DFT results

When C-for-Si substitution at the Σ5 (310)[001] STGB of fluorite NiSi2 (solute at the Si site with the most free volume, 1 atom per 0.92 nm²) is calculated with r²SCAN (remark: not checked against measurements), the segregation energy from a substitutional site in bulk NiSi2 (negative if bound) is -2.12 eV.